DFT results

Co2Ga2Sn [P-3m1] | PET-OMat-S (machine-learned potential) | mean atomic volume: 15.4 Å³ per atom
Cl [P21/c] | QSGW | theoretical lowest direct band-gap energy E_dir: 6.383 eV
NbFePd4 [Cmmm] | PBEsol | mean atomic volume: 14.4 Å³ per atom
C20H12Br2N4O4 [Cc] | SevenNet-l3i5+D3(BJ) (machine-learned potential) | mean atomic volume: 10.7 Å³ per atom
CuIn3As2S2 [P-4m2] | PET-MAD-S 1.6 (machine-learned potential) | Hill shear modulus: 26.93 GPa | Young's modulus (Voigt–Reuss–Hill average): 70.29 GPa | single-crystal elastic constant C11: 106.9 GPa | single-crystal elastic constant C12: 24.24 GPa | single-crystal elastic constant C13: 50.05 GPa | single-crystal elastic constant C33: 78.46 GPa
Ba5SrTi4O14 [Amm2], -0.5% uniaxial strain along [001] | r2SCAN | a-axis length: 5.654 Å | lattice parameter b: 5.654 Å | c: 21.06 Å | crystal density: 5.868 g/cm³ | average distance from each atom to its closest neighbor: 2.160 Å | shortest Sr–neighbor distance in the first coordination shell: 2.639 Å
Ti2Co3Al [P4/mmm], under biaxial strain of -0.75% in the (001) plane | PBEsol | relative change in the (001) interplanar spacing: 0.707 %
Ti2V3Fe [R-3m] | HSE06 (remark: without LO-TO splitting) | maximum zone-center phonon frequency (no LO-TO splitting): 410 cm-1
Pb3SnZnTe5 [R3m] | PET-OMat-S (machine-learned potential) (remark: without LO-TO splitting) | maximum zone-center phonon frequency (no LO-TO splitting): 135 cm-1
WAlF6 [Fm-3m] | r2SCAN | mean atomic volume: 14.2 Å³ per atom
Hf3V2C2N3 [R3m] | PBEsol | crystal density: 11.09 g/cm³ | average distance from each atom to its closest neighbor: 2.169 Å | a-axis length: 3.130 Å | c: 37.24 Å | average distance from the V site to its 6 nearest neighbors: 2.141 Å
Ti2GeN [R-3m] | HSE06 | density of states within about 0.2 eV of the Fermi energy: 0.455 states/eV per atom | Fermi-surface average of v_F: 5.400 10⁵ m/s
Hf2AlO [P63/mmc] | MACE-MPA-0 (machine-learned potential) | single-crystal elastic constant C44: 100.3 GPa | VRH Poisson's ratio: 0.322 | longitudinal wave velocity of the polycrystalline aggregate: 4.634 km s⁻¹ | polycrystalline shear wave velocity: 2.376 km s⁻¹ | Debye temperature from elastic wave velocities: 316.8 K
MgV2S4 [Pnnm], on the lattice of MgNb2S4 | PBEsol (remark: doubtful: the gap is so narrow that the bands may be inverted) | electron effective mass: 0.85 m₀
NaLiBeGeSe4 [I-4], under uniaxial strain of +1% in the [001] direction, other dimensions fixed | r2SCAN | electron effective mass: 0.71 m₀
WTiMo2Te8 [Imm2] | rev-vdW-DF2 | ΔH_f: -0.27 eV/atom